{"formula": "Y interstitial defect in hydrogenated a-C with 36 at.% H", "case": "charge state +1, averaged over cells", "xc": "r²SCAN", "remark": "the glass is a bond-switching model; an electronic state is unsure", "Bader charge of Y at the highest-energy point of the migration path [e]": 1.87, "M_tot (migration transition state) [μB]": 0.0, "shortest interatomic distance to Y at the migration transition state [Å]": 1.92, "elastic strain energy of the glass network at the migration transition state [eV]": 2.69}
{"formula": "W", "sg": "Pm-3n", "case": "Y migration by the vacancy mechanism, on W's site, paired with a vacancy of W", "xc": "r²SCAN", "QTAIM charge of Y in the ground-state configuration [e]": 1.46, "m_Y, lowest-energy state [μB]": 0, "defect-induced volume change upon relaxation, lowest-energy state [Å^3]": -0.4, "shortest Y–W interatomic distance in the most stable configuration [Å]": 2.72}
{"formula": "TaN", "sg": "P-62m", "case": "Y diffusion by exchange with a vacancy, Ta-site substitutional–vacancy pair, vacancy also on the Ta site", "xc": "r²SCAN", "net Bader charge of the Y atom in the transition state [e]": 1.75, "μ(Y) at the transition state [μB]": 0, "relaxation volume at the saddle point [Å^3]": 6.1, "shortest Y-N interatomic distance at the saddle point [Å]": 2.26, "shortest Y-Ta interatomic distance at the saddle point [Å]": 2.94}
{"formula": "hexagonal La2O3", "sg": "P-3m1", "case": "Y on La's site next to interstitial H, charge -1, atom: Y with 7 O at 2.20 to 2.85 Å, part of the defect", "xc": "r²SCAN", "QTAIM atomic charge of Y in the ground state [e]": 2.18}
{"formula": "Y atom inserted into amorphous MoN", "case": "geometry-optimized from the largest cavities, site average", "xc": "r²SCAN", "remark": "a learned potential made the glass", "electrons lost by Y at its resting site (Bader analysis) [e]": 1.93, "Y Bader volume at the local minimum [Å^3]": 12.2, "atomic magnetic moment of Y at a local energy minimum [μB]": 0, "equilibrium distance between Y and the closest atom [Å]": 2.25}
{"formula": "HfZrO4", "sg": "Pc", "case": "Y on Zr's site next to Y on Zr's site, polar orthorhombic phase, Hf and Zr in alternate (001) planes, charge 0, atom: Y with 8 O at 2.11 to 2.91 Å, part of the defect", "xc": "r²SCAN", "QTAIM atomic charge of Y in the ground state [e]": 2.24}
{"formula": "Y atom inserted into amorphous Ta2O5", "case": "charge state +3, averaged over cells", "xc": "r²SCAN", "remark": "a learned potential made the glass", "Bader charge of Y at the highest-energy point of the migration path [e]": 2.25, "M_tot (migration transition state) [μB]": 0.0, "shortest interatomic distance to Y at the migration transition state [Å]": 2.12, "elastic strain energy of the glass network at the migration transition state [eV]": 4.81}
{"formula": "hafnon (HfSiO4)", "case": "Y_Hf–V_O pair, charge +1, atom: Y with 7 O at 2.15 to 2.37 Å, part of the defect", "xc": "r²SCAN", "QTAIM atomic charge of Y in the ground state [e]": 2.28}
{"formula": "bixbyite Y2O3", "case": "Al_Y–V_O pair, +2 charge state, on the yttrium site with 6 oxygen neighbors between 2.25 and 2.33 Å", "xc": "r²SCAN", "net Bader charge of one yttrium atom located 4.1 Å from the centre of the defect [e]": 2.19, "net Bader charge of one yttrium atom located 4.4 Å from the centre of the defect [e]": 2.21}